Calculated properties

When Rb₃Sr₂NpO₆ (C2/m, No. 12) is calculated with DFT (r2SCAN), the hole effective mass along a direction 13° from [101] is 17 m₀ and the hole effective mass along a direction 9° from [101̄] is 19 m₀.
We ran r2SCAN+U on perovskite YbCoO₃ and found that its hole mass along the b-axis is 3.4 m₀, its hole effective mass along the a axis is 4.2 m₀ and its effective mass of holes in the c direction is 5.7 m₀.
We ran DFT (r2SCAN) on Ca₂VO₄Cl (Pbcm, No. 57) and found that its hole mass along the b-axis is 0.76 m₀ and its effective mass of holes in the c direction is 26 m₀.
When Ga₂O₃ (Cmc2₁, No. 36) is calculated with DFT (r2SCAN), the hole mass along the b-axis is 6.1 m₀, the hole effective mass along the a axis is 8.4 m₀ and the effective mass of holes in the c direction is 11 m₀.
We ran DFT (r2SCAN) on ThTa4O12 (I4/mmm) and found that its basal-plane hole effective mass is 2.9 m₀ and its effective mass of holes in the c direction is 3.8 m₀.
When Ag₂ZrS₃ (Cc, No. 9) is calculated with DFT (r2SCAN), the m* of holes at 13° from the normal to (100) is 0.54 m₀, the hole mass along the b-axis is 1.4 m₀ and the valence-band hole effective mass at an angle of 13° to c is 2.7 m₀.
We ran DFT (r2SCAN) on ordered Rb₀.₅Li₀.₅GdS₂ (Cmcm, No. 63) and found that its effective mass of holes in the c direction is 0.78 m₀, its hole effective mass along the a axis is 2.4 m₀ and its hole mass along the b-axis is 4.5 m₀.
When NaCrF₆ (Pnma, No. 62) is calculated with r2SCAN+U, the hole mass along the b-axis is 9.4 m₀.
We ran r2SCAN+rVV10 on FrLa₂AgS₄ (Cmcm, No. 63) and found that its hole effective mass along the a axis is 0.99 m₀, its effective mass of holes in the c direction is 2.9 m₀ and its hole mass along the b-axis is 3.1 m₀.
We ran r2SCAN+rVV10 on La₂AgScTe₅ (Cmc2₁, No. 36) and found that its hole effective mass along the a axis is 0.19 m₀, its effective mass of holes in the c direction is 0.63 m₀ and its hole mass along the b-axis is 1.0 m₀.
When Cs₂ZnSiSe₄ (Fddd, No. 70) is calculated with r2SCAN+rVV10, the hole effective mass along the a axis is 0.86 m₀, the effective mass of holes in the c direction is 1.6 m₀ and the hole mass along the b-axis is 3.1 m₀.
We ran DFT (r2SCAN) on ScVO₄ (Cmcm, No. 63) and found that its hole effective mass along the a axis is 0.97 m₀, its hole mass along the b-axis is 4.6 m₀ and its effective mass of holes in the c direction is 32 m₀.
When C8H12N2O3 (P21) is calculated with r2SCAN+rVV10, the hole band mass in a direction inclined at 10° to [100] is 2.1 m₀, the m_h* (10° from c*) is 4.2 m₀ and the hole mass along the b-axis is 45 m₀.
We ran DFT (r2SCAN) on NaCu(SO4)2 (C2/m) and found that its hole mass along the b-axis is 1.7 m₀, its hole effective mass along a direction 3° from [101̄] is 2.3 m₀ and its hole effective mass along a direction 3° from [101] is 12 m₀.
We ran DFT (r2SCAN) on LiSrNb₂O₆F (I4̄m2, No. 119) and found that its basal-plane hole effective mass is 0.99 m₀.
When Mn₃O₅(OH) (Cm, No. 8) is calculated with r2SCAN+U, the hole effective mass along a direction 25° from [101̄] is 1.0 m₀, the hole mass along the b-axis is 5.6 m₀ and the hole effective mass along a direction 30° from [101] is 5.8 m₀.
We ran r2SCAN+rVV10 on Cs₂PdCl₂F₂ (Cmmm, No. 65) and found that its effective mass of holes in the c direction is 3.0 m₀, its hole effective mass along the a axis is 5.0 m₀ and its hole mass along the b-axis is 44 m₀.
When ordered K₀.₅Li₀.₅I₀.₅Cl₀.₅ (P3m1, No. 156) is calculated with r2SCAN+rVV10, the basal-plane hole effective mass is 1.3 m₀ and the effective mass of holes in the c direction is 13 m₀.
When Au₂SiTe₃ (Cc, No. 9) is calculated with r2SCAN+rVV10, the m_h* (3° from c*) is 0.64 m₀, the hole mass along the b-axis is 1.1 m₀ and the hole band mass in a direction inclined at 3° to [100] is 1.5 m₀.
When NaLiU₂S₅ (I4/m, No. 87) is calculated with DFT (r2SCAN), the basal-plane hole effective mass is 5.0 m₀ and the effective mass of holes in the c direction is 26 m₀.
We ran r2SCAN+rVV10 on Ba₃AlAs₃ (Pnma, No. 62) and found that its hole mass along the b-axis is 0.53 m₀, its effective mass of holes in the c direction is 1.8 m₀ and its hole effective mass along the a axis is 6.5 m₀.
We ran r2SCAN+rVV10 on MnPa₂S₆ (Pnnm, No. 58) and found that its hole mass along the b-axis is 3.2 m₀, its hole effective mass along the a axis is 12 m₀ and its effective mass of holes in the c direction is 21 m₀.
When TlScCl₄ (P2/c, No. 13) is calculated with r2SCAN+rVV10, the hole effective mass along a direction 2° from [101] is 0.71 m₀, the hole mass along the b-axis is 1.2 m₀ and the hole effective mass along a direction 4° from [101̄] is 7.8 m₀.
When Sc₂Zr₈O₁₉ (P4̄m2, No. 115) is calculated with DFT (r2SCAN), the basal-plane hole effective mass is 7.1 m₀ and the effective mass of holes in the c direction is 5.5 m₀.
We ran r2SCAN+rVV10 on Ca₂AgSbSe₄ (P2/m, No. 10) and found that its hole mass along the b-axis is 0.32 m₀, its hole effective mass along a direction 5° from [101] is 0.68 m₀ and its hole effective mass along a direction 6° from [101̄] is 6.0 m₀.
We ran r2SCAN+rVV10 on Ca(BC4N4)2·3H2O (P-1) and found that its hole effective mass along a direction 3° from [011̄] is 21 m₀.
When Na₂MnSnS₄ (C2, No. 5) is calculated with r2SCAN+rVV10, the hole mass along the b-axis is 3.5 m₀, the valence-band hole effective mass at an angle of 10° to c is 7.2 m₀ and the m* of holes at 10° from the normal to (100) is 9.9 m₀.
When Mg₈B₅N₁₀I (Imma, No. 74) is calculated with DFT (r2SCAN), the hole effective mass along the a axis is 1.1 m₀, the effective mass of holes in the c direction is 13 m₀ and the hole mass along the b-axis is 22 m₀.
When Cs2BeHfS4 (Fddd) is calculated with r2SCAN+rVV10, the hole effective mass along the a axis is 0.72 m₀, the hole mass along the b-axis is 1.9 m₀ and the effective mass of holes in the c direction is 21 m₀.
We ran DFT (r2SCAN) on Fr₂LiF₃ (C2/m, No. 12) and found that its hole mass along the b-axis is 1.4 m₀ and its m_h* (3° from c*) is 9.0 m₀.
We ran r2SCAN+rVV10 on KNa₂YCl₆ (R3, No. 146) and found that its basal-plane hole effective mass is 19 m₀ and its effective mass of holes in the c direction is 26 m₀.
When Gd₆ZnSi₂S₁₄ (P3, No. 143) is calculated with DFT (r2SCAN), the basal-plane hole effective mass is 3.2 m₀ and the effective mass of holes in the c direction is 3.8 m₀.